Computed values

interstitial O near the interface of nitrided SiO2 on Si(110), 0.4 Å into the amorphous SiO2 from interface 2, bonded to 2 Si at charge 0 by HSE06 (remark: one site in one model; shallow levels aren't counted; the defect moves or rebonds away from this site) → stable charge across the gap of Si 0.00 e
O_i near the interfaces of the Hf$_{0.5}$Zr$_{0.5}$O$_2$/SiO$_2$/Si(001) stack, 2.6 Å into the amorphous SiO2 from interface 4, the lower (001) face of Si against SiO2, bonded to 1 O + 1 Si at charge 0 by HISS (remark: one site in one model; shallow levels aren't counted) → stable charge across the gap of Si 0.00 e
N dangling bond (back-bonded to two Si atoms) with added F near the Si$_3$N$_4$/Si(001) interface, 4.1 Å into the amorphous Si3N4 from interface 2 by HISS (remark: one site in one model; shallow levels aren't counted; a lower structure may be missing) → stable charge across the gap of Si 0.00 e
a Si dangling bond (backed by three Si) with added NH2 near the interface of Si2N2O on Si(001), 1.0 Å into the Si from interface 2 by HSE06 (remark: one site in one model; shallow levels aren't counted; a lower structure may be missing; the passivant also bonds to other atoms; its depth differs with its charge) → stable charge across the gap of Si 0.00 e
B on the Si site near the interface of Si$_4$O$_5$N$_2$ on Si(001), 3.5 Å into the Si from interface 1 by TASK (remark: one site in one model; shallow levels aren't counted) → stable charge across the gap of Si -1 e
Si(110) topped by SiO$_2$ and then HfO$_2$, Si dangling bond (backed by three Si, a centre of the Pb family) with added H near the interface, 0.6 Å into the Si from interface 4, the lower (110) face of Si against SiO2 by HISS (remark: one site in one model; shallow levels aren't counted; a lower structure may be missing) → stable charge across the gap of Si 0.00 e